Simulation summary

ωB97X-D3(BJ) run on gaseous TaO(NH2)2⁻, singlet, anion of: diamidooxotantalum finished: ZPE = 1.396 eV, lowest vibrational frequency in the harmonic approximation = 107 cm⁻¹, highest harmonic frequency ω_max = 3675 cm⁻¹